Calculated properties

[PBEsol ΔSCF on r²SCAN+rVV10 geometries] hydroxylated bixbyite In2O3(111), with 3.4 bridging OH per nm², C atom (in C5HF6O2; bonded to 3 F and C; C-F 1.32 to 1.35 Å, C-C 1.55 Å) of reacted hexafluoroacetylacetone (enol) (split into C5HF6O2 (on In) and H (on O)), coverage 0.56 per nm² (remark: its lab check passed, but had no case like this; other products may be lower; less sure, as electrons probably drifted into a level that the hole pulls down): EB(C 1s) (adsorbate-free surface E_vac = 0, calibrated to one experimental line) = 296.47 eV
[PBEsol ΔSCF on r²SCAN+rVV10 geometries] clean W(110) surface, C atom (bonded to 2 H, C and Si) of intact adsorbed Si(nPr)Cl3, surface coverage 0.88 nm⁻² (remark: its lab check passed, but had no case like this; at best metastable, as a reacted form is lower): BE(C 1s) relative to the Fermi edge with single-line experimental calibration = 284.70 eV
[HSE06 ΔSCF on r²SCAN+rVV10 geometries] hydroxylated α-Al2O3 (0001) facet with bridge-bonded OH at a surface concentration of 15.3/nm², C atom (in C5H5Ni; bonded to H, 2 C and Ni; one of 5 alike) of the adsorbed product of the step O-H* + NiCp2 → O-Ni(C5H5)* + CpH, surface coverage 0.73 nm⁻² (remark: its lab check passed, but had no case like this; the product may have lower forms): EB(C 1s) (adsorbate-free surface E_vac = 0, calibrated to one experimental line) = 288.64 eV
[PBEsol ΔSCF on r²SCAN+rVV10 geometries] amorphous HfO2 surface at a coverage of 6.7 F atoms per nm², C atom (bonded to 3 H and Ga; C-Ga 1.94 Å) of intact adsorbed GaMe3, surface coverage 0.84 nm⁻² (remark: its lab check passed, but had no case like this; one small patch, and a learned potential made the glass; the surface is metastable, as it has a lower form): EB(C 1s) (adsorbate-free surface E_vac = 0, calibrated to one experimental line) = 288.83 eV
[RPBE ΔSCF on r²SCAN+rVV10 geometries] bare Ru(0001), C atom (bonded to H and 2 C) of intact adsorbed Pt(MeCp)Me3, coverage 0.99 per nm² (remark: its lab check passed, but had no case like this; partly dissociated, with a bond stretched by over 18%; at best metastable, as a reacted form is lower): BE(C 1s) relative to the Fermi edge with single-line experimental calibration = 283.55 eV
[HSE06 ΔSCF on r²SCAN+rVV10 geometries] pristine (10-10)-oriented slab of wurtzite-phase ZnO, C atom (in C9H21O3Ti; bonded to 3 H and C; C-C 1.51 Å; one of 4 alike) of the adsorbed product of the step Ti(OiPr)4 → Ti(OiPr)3* + OiPr*, surface coverage 0.75 nm⁻² (remark: its lab check passed, but had no case like this; the product may have lower forms): EB(C 1s) (adsorbate-free surface E_vac = 0, calibrated to one experimental line) = 289.98 eV
[HSE06 ΔSCF on r²SCAN+rVV10 geometries] bare GaAs (110) substrate, C atom (bonded to 3 H and N; one of 6 alike) of intact adsorbed ZrCp(NMe2)3, surface coverage 0.74 nm⁻² (remark: its lab check passed, but had no case like this): EB(C 1s) (adsorbate-free surface E_vac = 0, calibrated to one experimental line) = 290.59 eV
[r²SCAN ΔSCF on r²SCAN+rVV10 geometries] bare Cu2O (111) substrate, C atom (bonded to 3 H and Si; one of 2 alike) of intact adsorbed SiMe2(NMe2)2, surface coverage 0.81 nm⁻² (remark: its lab check passed, but had no case like this; another termination may be more stable; the surface is metastable, as it has a lower form): EB(C 1s) (adsorbate-free surface E_vac = 0, calibrated to one experimental line) = 289.71 eV
[RPBE ΔSCF on r²SCAN+rVV10 geometries] clean Cu(111) surface, C atom (bonded to 3 H and C; one of 4 alike) of intact adsorbed Hf(NEtMe)4, surface coverage 0.67 nm⁻² (remark: its lab check passed, but had no case like this; the hole is probably overscreened in this small cell; a charge-transfer final state, so the main line may lie higher): BE(C 1s) relative to the Fermi edge with single-line experimental calibration = 285.65 eV
[r²SCAN ΔSCF on r²SCAN+rVV10 geometries] clean NiSi(010) surface (indexed in Pnma with b as the shortest axis), C atom (bonded to H, O and 2 C; one of 4 alike) of intact adsorbed Ti(OiPr)4, surface coverage 0.44 nm⁻² (remark: its lab check passed, but had no case like this; the thin slab distorts; the surface is metastable, as it has a lower form; partly dissociated, with a bond stretched by over 18%): BE(C 1s) relative to the Fermi edge with single-line experimental calibration = 286.70 eV
[PBEsol ΔSCF on r²SCAN+rVV10 geometries] clean (110) face of SnO2 in the rutile structure, C atom (in C5H7O2; bonded to 3 H and C; one of 2 alike) of reacted acetylacetone (enol) (split into C5H7O2 (on Sn) and H (on O)), surface coverage 0.78 nm⁻² (remark: its lab check passed, but had no case like this; other products may be lower): EB(C 1s) (adsorbate-free surface E_vac = 0, calibrated to one experimental line) = 290.68 eV
[PBEsol ΔSCF on r²SCAN+rVV10 geometries] Ir(111), with a quarter layer of O in fcc hollows (2×2), C atom (bonded to 3 H and N) of intact adsorbed MeNH2, coverage 0.98 per nm² (remark: its lab check passed, but had no case like this): BE(C 1s) relative to the Fermi edge with single-line experimental calibration = 285.46 eV
[PBEsol ΔSCF on r²SCAN+rVV10 geometries] amorphous Si2N2O terminated with 1.7 NH2, 3.4 OH and 3.4 NH per nm², C atom (in CO; bonded to O, and to N and Si of the surface) of reacted CO (turned into CH2NO (with NH2 from the slab, on Si)), surface coverage 0.85 nm⁻² (remark: its lab check passed, but had no case like this; one small patch, and a learned potential made the glass; the surface is metastable, as it has a lower form; other products may be lower; less sure, as electrons probably drifted into a level that the hole pulls down): EB(C 1s) (adsorbate-free surface E_vac = 0, calibrated to one experimental line) = 292.26 eV
[RPBE ΔSCF on r²SCAN+rVV10 geometries] bare TiN (100) substrate, C atom (in C4H12NSi; bonded to 3 H and C; one of 3 alike) of the adsorbed product of the step SiH2(NHtBu)2 → SiH2(NHtBu)* + NHtBu*, surface coverage 0.86 nm⁻² (remark: its lab check passed, but had no case like this; the program warned about the relaxation's electronic state; the product may have lower forms; the hole is probably overscreened in this small cell): BE(C 1s) relative to the Fermi edge with single-line experimental calibration = 286.22 eV
[r²SCAN ΔSCF on r²SCAN+rVV10 geometries] β-Si3N4(0001) with 6.0 F and 6.0 NH per nm², C atom (in C6H18N3Zr; bonded to 3 H and N; one of 6 alike) of reacted Zr(NMe2)4 (split into C6H18FN3Zr (with F from the slab, with no bond to the surface) and C2H6N (on Si)), coverage 0.67 per nm² (remark: its lab check passed, but had no case like this; other products may be lower): EB(C 1s) (adsorbate-free surface E_vac = 0, calibrated to one experimental line) = 290.96 eV
[r²SCAN ΔSCF on r²SCAN+rVV10 geometries] bare MgO(100), C atom (bonded to H, O and 2 C) of intact adsorbed iPrOH, coverage 0.71 per nm²: EB(C 1s) (adsorbate-free surface E_vac = 0, calibrated to one experimental line) = 291.30 eV